compound; symmetry; system; theory; remark; result
β-silicon nitride; -; Rh substituting for Si (Rh_Si), spin-polarized, total moment 0 μB at charge state -3 and 1 μB at charge state -4; DFT (r2SCAN); "one charge is never the lowest (negative U); the spin is unsure; an unsure charge correction; such values missed their lab check"; "reorganisation energy λ for q = -3, starting at the q = -4 equilibrium geometry 1.05 eV; dimensionless Huang–Rhys coupling constant S for the defect relaxing in charge state -3 from its charge -4 geometry 29; ħω_eff, charge state q = -3, along the -3/-4 configuration coordinate 31 meV; reorganisation energy λ for q = -4, starting at the q = -3 equilibrium geometry 0.94 eV; dimensionless Huang–Rhys coupling constant S for the defect relaxing in charge state -4 from its charge -3 geometry 28; ħω_eff, charge state q = -4, along the -3/-4 configuration coordinate 28 meV"
monoclinic hafnia; -; S substituting for O (S_O), O site with 3 Hf ligands, mean bond length 2.08 Å, net spin moment 0 μB when the charge is +8 and 1 μB when it is +7; HISS; "it has rearranged away from the named sites; the same atoms are lower as another defect; one charge is never the lowest (negative U); an unsure charge correction; such values missed their lab check"; "reorganisation energy λ for q = +8, starting at the q = +7 equilibrium geometry 3.30 eV; reorganisation energy λ for q = +7, starting at the q = +8 equilibrium geometry 2.74 eV"
4H-silicon carbide; -; Ti substituting for Si (Ti_Si), Si(k) site, total magnetization 0 μ_B (q = 0) and 1 μ_B (q = -1); DD-r²SCAN; such values missed their lab check; "reorganisation energy λ for q = 0, starting at the q = -1 equilibrium geometry 0.41 eV; dimensionless Huang–Rhys coupling constant S for the defect relaxing in charge state 0 from its charge -1 geometry 5.9; ħω_eff, charge state q = 0, along the 0/-1 configuration coordinate 62 meV; reorganisation energy λ for q = -1, starting at the q = 0 equilibrium geometry 0.39 eV; dimensionless Huang–Rhys coupling constant S for the defect relaxing in charge state -1 from its charge 0 geometry 5.8; ħω_eff, charge state q = -1, along the 0/-1 configuration coordinate 58 meV"
quartz (silicon dioxide); P3_221; Sc substituting for Si (Sc_Si), spin magnetic moments of 2 and 1 μB in charge states +1 and 0, respectively, metastable in charge state +1; hybrid DFT (HSE06); "the same atoms are lower as another defect; from an extrapolated curve; such values missed their lab check"; "reorganisation energy λ for q = +1, starting at the q = 0 equilibrium geometry 1.05 eV; dimensionless Huang–Rhys coupling constant S for the defect relaxing in charge state +1 from its charge 0 geometry 20"
diamond cubic silicon; Fd-3m; complex of interstitial Cl and S at a substitutional site (Cl_i–S_Si), spin-polarized, total moment 0 μB at charge state +1 and 1 μB at charge state 0; HISS; "it has rearranged away from the named sites; from an extrapolated curve; such values missed their lab check"; reorganisation energy λ for q = 0, starting at the q = +1 equilibrium geometry 0.34 eV
hexagonal gallium(III) nitride; -; Ca substituting for Ga (Ca_Ga), spin-polarized, total moment 1 μB at charge state 0 and 0 μB at charge state -1; HISS; such values missed their lab check; "reorganisation energy λ for q = 0, starting at the q = -1 equilibrium geometry 0.69 eV; dimensionless Huang–Rhys coupling constant S for the defect relaxing in charge state 0 from its charge -1 geometry 18; ħω_eff, charge state q = 0, along the 0/-1 configuration coordinate 34 meV; reorganisation energy λ for q = -1, starting at the q = 0 equilibrium geometry 0.76 eV; dimensionless Huang–Rhys coupling constant S for the defect relaxing in charge state -1 from its charge 0 geometry 18; ħω_eff, charge state q = -1, along the 0/-1 configuration coordinate 37 meV"
InGaZnO4 (IGZO); P2/m; Sb substituting for Ga (Sb_Ga), cation-ordered structure, total magnetic moment 1 μB for q = +1 and 0 μB for q = 0; hybrid DFT (HSE06); "one charge is never the lowest (negative U); such values missed their lab check"; "reorganisation energy λ for q = +1, starting at the q = 0 equilibrium geometry 1.14 eV; dimensionless Huang–Rhys coupling constant S for the defect relaxing in charge state +1 from its charge 0 geometry 41; ħω_eff, charge state q = +1, along the +1/0 configuration coordinate 24 meV; reorganisation energy λ for q = 0, starting at the q = +1 equilibrium geometry 0.89 eV; dimensionless Huang–Rhys coupling constant S for the defect relaxing in charge state 0 from its charge +1 geometry 29; ħω_eff, charge state q = 0, along the +1/0 configuration coordinate 25 meV"